Simulation summary

Calculations on bulk GaN (P63mc) in which bismuth occupies 2.78% of the nitrogen positions (impurity density 1.2×10²¹ cm⁻³) (periodically doped with neutral impurities, r2SCAN cell parameters from before doping, excluding SOC) with LAK on r²SCAN geometries (remark: the same calculation in HSE06 missed its lab check; other states lie between the host-like edges) yield a calculated bandgap shift upon doping, measured between the host-like band edges of 0.149 eV. With ωB97M-V/SMD//B3LYP-D4 with no outer waters, we obtain for the aqueous [PtBr(H$_{2}$O)$_{3}$]⁺ ion (square-planar geometry, singlet state) a highest occupied MO energy of -9.437 eV, an orbital energy of the possibly diffuse LUMO of -0.163 eV, a solvation energy ΔE$_{solv}$ in implicit solvent of -343.7 kJ mol⁻¹ and a dipole moment about the center of mass of 10.15 D. Calculations on an ordered monolayer of the phosphonic acid C12H24F3O3P (R-PO(OH)2 → RPO3H* + ½ H2, R = 12,12,12-trifluorododecyl) on bare (110) surface of NiAl with BEEF-vdW on rev-vdW-DF2 geometries (remark: not checked against measurements; a small difference, which magnifies errors) yield a reaction energy per additional molecule as coverage goes from 2.89 to 3.46 nm⁻² (negative if favourable) of -3.0 eV and a reaction energy per additional molecule as coverage goes from 3.46 to 4.33 nm⁻² (negative if favourable) of -3.0 eV. Calculations on the etch step (*Si)(*SiF)2SiF + F2(g) → (*Si)(*SiF)SiF2 + *SiF2 (F2 breaking the Si-Si chain bond) on (110)-oriented silicon in which every top surface atom carries one F atom (A$_{cell}$ = 1.25 nm²) with HSE06-D3(BJ)//r²SCAN+rVV10 with a CCSD(T) cluster correction (remark: not checked against measurements; the molecule's second half may instead land elsewhere or escape) yield a product energy minus the sum of the isolated reactant energies of -6.98 eV. With ωB97M-V//ωB97X-D3(BJ), we obtain for gaseous SbCl3(PMe3) (name: trichloro(trimethylphosphine)antimony) an energy change of the cation on relaxation from the neutral geometry (cation consists of weakly bound fragments) of -1.07 eV. Calculations on the Ge$_{\mathrm{Si}}$–P$_{\mathrm{Si}}$ center in beta-silicon nitride [#176] (energetically preferred configuration in each charge state) with r²SCAN (remark: not checked against measurements) yield a lowest principal value of the defect elastic dipole, q = +1, Fermi energy at the valence-band maximum (expansion positive) of 0.4 eV, an intermediate principal value of the elastic dipole tensor (positive = expansive) for charge state +1, Fermi level at the VBM of 1.5 eV and a largest principal value of the elastic dipole tensor in charge state +1 with the Fermi level at the VBM (positive for lattice expansion) of 3.1 eV. Calculations on the Mg$_{\mathrm{In}}$–P$_{\mathrm{In}}$ center in zincblende indium phosphide [#216] (charge +1, Cs symmetry, local vibrational mode: the 2nd highest of 12 found about its light atoms) with PBEsol at r²SCAN's lattice (remark: further local modes may be missing) yield a harmonic mode frequency ω (64-site supercell, Brillouin zone sampled at one point) of 374 cm⁻¹. Calculations on a ferroelectric Pca2_1 Hf$_{0.5}$Zr$_{0.5}$O$_{2}$(001) film sandwiched between Mo(110) electrodes under short-circuit conditions (thickness 8 cation planes, ordered alloy, bcc Mo electrodes strained onto the film, abrupt single-domain, P with respect to cubic fluorite, top interface with its first electrode layer replaced by Ti) with RPBE on r²SCAN+rVV10 geometries (remark: not checked against measurements; a band edge is near the Fermi level in r2SCAN+rVV10, so carriers may spill into the film; electrons in the film probably pin an interface's barrier) yield a Δ[(φ$_{n}$,top + φ$_{n}$,bottom)/2] between polarization states (up − down) of -0.41 eV. With optB88-vdW//rev-vdW-DF2, we obtain for the reaction H2O* → OH* + H* on Ru(10-15) precovered with 5.9 C2H5 per nm² (1.35 nm² cell) (remark: the same calculation in rev-vdW-DF2 missed its lab check on clean surfaces' barriers; the layer has a lower arrangement that the search missed; the search may have missed a lower arrangement of the layer) an activation energy (E$_{a}$) relative to the adsorbed reactant state of 0.72 eV. Calculations on interstitial N$_{2}$ in an amorphous In–Ga–Zn oxide with atomic ratio In:Ga:Zn = 5:1:6 (for E$_{F}$ at the CB minimum and a reservoir of N$_{2}$ gas, at the edge of a void where it settles at charge 0 as undissociated N$_{2}$, one N having zero metal coordination and its partner attached to Zn at 2.44 Å) with HSE06 (relaxed in HSE06) (remark: a learned potential made the glass; not checked against measurements; without dispersion; one site in one model; includes a lasting rearrangement of the glass) yield an energy of formation for charge state 0 of 1.45 eV. Calculations on the etch step CF3I(g) → CF3 (on 1 Al and 1 O) + I (on 2 Al) (CF3I breaking its C-I bond) on bare α-Al$_{2}$O$_{3}$(1$\bar{1}$02) slab (A$_{cell}$ = 1.22 nm²) with r²SCAN+rVV10 yield a ZPE(TS) − ZPE(adsorbed reactant) of -0.05 eV, a zero-point energy correction to the TS energy with respect to the isolated reactants of -0.03 eV, a zero-point contribution to the adsorption energy of the reactant of 0.02 eV and a ZPE(product) − ZPE(separated reactants) of 0.03 eV. With r²SCAN+rVV10, we obtain for the band of the antisymmetric Si-C stretch of CH3 bonded to Si (mixed with the rock of CH3 bonded to Si; one mode per cell) at the reacting site after the step SiMe3(NMe2) → SiMe3* + NMe2* on bare β-Ga2O3(010) (1.4 nm² cell) (remark: not checked against measurements; the product may have lower forms) an IR intensity per cell from the dynamic dipole normal to the surface of 0.8 km/mol. Calculations on an O atom (bonded to 4 In; 3.44 Å from the defect) at interstitial H (charge -1; as a hydroxyl; nearest metals In at 2.5 Å, In at 2.6 Å, In at 2.8 Å, In at 2.9 Å and In at 3.3 Å) in amorphous In$_{2}$O$_{3}$ with r²SCAN (remark: not checked against measurements; a learned potential made the glass; it may ionize in a larger cell; metals trap two of the electrons, and in HSE06 such forms are almost never as stable as charge +1; without the cell's charged background, about 0.2 eV higher per unit of positive charge; with the core hole its sign may differ) yield an initial-state O 1s core-level binding energy shift relative to the O average in the defect-free film of -0.40 eV and an initial-state O 1s core-level shift (CLS) from the same atom's binding energy in the pristine structure of -0.14 eV. Calculations on the band of the rock of CH3 bonded to Si (mixed with the antisymmetric Si-C stretch of CH3 bonded to Si; the 3rd highest in wavenumber of 3 such; 3 modes per cell) at the reacting site after the step SiMe3Cl → SiMe3* + Cl* on clean ($\bar{1}$11) facet of m-HfO$_{2}$ (1.3 nm² per periodic cell) with GGA-PBEsol (remark: such values missed their lab check in r2SCAN+rVV10; the product may have lower forms) yield an intensity-weighted mean harmonic frequency of 661 cm⁻¹. Calculations on the etch step (*Ge)2SiCl2 + HCl(g) → (*Ge)SiCl3 + *GeH (HCl breaking the Si-Ge back bond; once the site has reacted with 1 HCl) on Si0.5Ge0.5(100)-(2×1), with one Cl on each dimer atom (at the Si that starts bonded to Cl at 2.05, Cl at 2.07, Ge at 2.40 and Ge at 2.41 Å, whose 2.41 Å bond breaks, 1.22 nm² cell) with r²SCAN+rVV10 (remark: includes the strain of a crowded layer; its k-points omit Γ, so the gap may be too wide; one random arrangement of the alloy; other bonds change too) yield a calculated electronic band gap of the thin slab in the transition structure, with surface states included of 1.36 eV. With RPBE//rev-vdW-DF2, we obtain for the step TaI* → Ta* + I* on the Al-terminated Al$_{3}$Ta(110) surface with an Al precoverage of 17.2 nm⁻² (slab cell with a surface area of 1.4 nm²) (remark: the surface itself rearranges; an adsorbed state may be short-lived; the barrier may be far too high, as the path may not begin at the reactant's lowest pose; only an estimate, as no saddle converged; the top lies below the separated reactants or products) an activation energy (E$_{a}$) relative to the adsorbed reactant state of 0.59 eV and a reverse E$_{a}$ relative to isolated adsorbed products of -0.32 eV. With HSE06, we obtain for the Ti$_{\mathrm{Zr}}$–Y$_{\mathrm{Zr}}$ center in monoclinic zirconium dioxide [#14] (charge 0, spin 1/2, about C1 symmetry, nucleus: O with 1 Ti at 2.07 Å and 3 Zr at 2.19 to 2.48 Å, 2.66 Å from the atom with the most spin) (remark: a lower, rearranged state exists) a smallest-magnitude principal value of the ¹⁷O hyperfine tensor of -0.05 MHz, a ¹⁷O HFC principal value A$_{ii}$ (second largest in magnitude) of -0.36 MHz, a ¹⁷O A-tensor eigenvalue of largest magnitude of -13.4 MHz and a core contribution to the ¹⁷O Fermi contact term of 3.50 MHz. Calculations on the reaction Al(CH3CH(CH2)CH3)* → Al* + CH3CH(CH2)CH3* on Al-terminated D023-ZrAl3(110) with rev-vdW-DF2 yield a length of the breaking Al-C bond in the transition state of 2.17 Å, a transition-state imaginary-mode wavenumber with immobile slab atoms, sign dropped of 75 cm⁻¹, a net atomic Bader charges summed over the adsorbate in the transition state of -0.37 e and a ΔZPE‡ (forward) of -0.04 eV. With RPBE//rev-vdW-DF2, we obtain for the bond scission of adsorbed Ni(C$_{2}$H$_{4}$)Cl that gives NiCl* and C$_{2}$H$_{4}$* on the Al-terminated (10$\bar{1}$1) surface of Ni$_{2}$Al$_{3}$ (remark: a bond is so stretched that an adsorbate may be little more than its pieces; the barrier may be too low, as DFT didn't follow the whole path) an activation energy (E$_{a}$) relative to the adsorbed reactant state of 0.72 eV. Calculations on the reactant adduct in the vapor-phase protolysis step Al(CH$_{3}$O)Cl$_{2}$ + CH$_{3}$OH → Al(CH$_{3}$O)$_{2}$Cl + HCl (spin singlet) with ωB97X-D3(BJ) yield a scissile Al–Cl bond distance of 2.12 Å, a Mayer bond order of the Al–Cl bond broken in the reaction of 1.11, a scissile H–O bond distance of 0.97 Å, a Mayer bond order of the H–O bond broken in the reaction of 0.93, a d(Al–O) for the bond formed by the reaction of 1.91 Å and a Mayer bond index of the Al-O bond that the reaction creates of 0.57. Calculations on an isolated Au adatom at the A step of stepped Ti(0001) (square microfacet) with transition-state theory on r²SCAN+rVV10 with PBEsol's prefactor (remark: this method missed its lab check on barriers; the prefactor is assumed, and may be tenfold off) yield a single-path rate of adatom descent at the step via atomic exchange at 25 °C of 2e+08 s⁻¹, a single-path rate of adatom descent at the step via atomic exchange at 100 °C of 1.2e+09 s⁻¹, a single-path rate of adatom descent at the step via atomic exchange at 250 °C of 9.5e+09 s⁻¹ and a single-path rate of adatom descent at the step via atomic exchange at 400 °C of 3e+10 s⁻¹. With HSE06, we obtain for an added B atom (bonded to 3 N at 1.46 to 1.50 Å; 6.6 Å into the amorphous Si3N4 from the interface) at a Si dangling bond (backed by three N) with B in place of the Si (charge 0; 6.6 Å into the amorphous Si3N4 from the interface) in a stack of SiO2 on Si3N4 (remark: one small model of the interface) an IAO-derived net atomic charge q(B) in the ground state of 0.42 e. Calculations on an In atom (bonded to 5 O and 1 H; to 5 O without the defect; 2.00 Å from the defect) at an O vacancy with one H 3.9 Å away (charge -1; as H on metal; the missing O was bonded to 2 In and 1 Zn; the metals nearest to the vacant site are Ga at 1.1 Å, Zn at 1.8 Å, Zn at 2.0 Å, In at 3.3 Å and Zn at 3.4 Å) in amorphous oxide with a metal composition of In:Ga:Zn = 3:1:1 with HSE06 on r²SCAN geometries (remark: such values missed their lab check, which had only other elements; a learned potential made the glass; it may ionize in a larger cell; metals trap two of the electrons, and in HSE06 such forms are almost never as stable as charge +1; the sign means little, as η is near 1) yield a ¹¹⁵In quadrupolar coupling constant C_Q of -140 MHz. Calculations on Pd$_{\mathrm{Al}}$ in rhombohedral LAO with G0W0@r²SCAN + r²SCAN relaxation energies (remark: less sure for a partly filled d or f shell; r2SCAN misplaces the host's 4f levels; the host's gap may be too narrow; not converged with the cell's size; not checked against measurements) yield a (+/0) defect level above the top of the valence band of 2.79 eV.